- gallium antimonide (GaSb), +1.6% biaxial strain parallel to (111): PET-OMat-S (machine-learned potential) volume 30.8 Å³ per atom
- MgZn2WN4 (I-42m): LDA volume 12.0 Å³ per atom
- Ge4SnSSe4 (R3m), +2.25% uniaxial strain along [1-100]: r2SCAN+rVV10 volume 23.4 Å³ per atom
- iron palladium (FePd) (I41/amd), +1% biaxial strain parallel to (001): r2SCAN volume 13.9 Å³ per atom